Simulation summary

Formula  Symmetry  Case  Method  Remark  Lower end of the stable charge-state range [e]
tetragonal ZrSiO4  No. 141  Ni(Si)  DD-RSH-CAM  this method missed its lab check  -2
tetragonal InAlP2  No. 115  Rh(Al)  DD-RSH-CAM  -  -2
cubic Al4Sb3As  No. 215  Ru(i), ordered alloy  DD-RSH-CAM  a lower state may be missing; this method missed its lab check  0.00
cubic MgZn3Se4  No. 215  Co(Zn), ordered alloy  r2SCAN with HSE06 band edges  this method missed its lab check  -1
MgAl2O4 spinel  No. 227  Ta(i)  DD-RSH-CAM  a lower state may be missing; a charge may not be stable; this method missed its lab check  -3
rhombohedral Bi2Te3  -  Ni(Bi)  r2SCAN+rVV10 with HSE06 band edges  this method missed its lab check  -1
cubic Mg3CdTe4  No. 215  Sb(Mg), ordered alloy  r2SCAN+rVV10 with HSE06 band edges  -  -1
InAl3P4  P-43m  Rh on In's site, an ordered alloy  r2SCAN with HSE06 band edges  a charge may not be stable  -2
monoclinic Al7BN8  No. 8  Pd(B), ordered alloy  r2SCAN with HSE06 band edges  -  -3
α-Ga2O3  No. 167  Ce(Ga)  HSE06 hybrid DFT  a further charge may be stable; not checked against measurements  0.00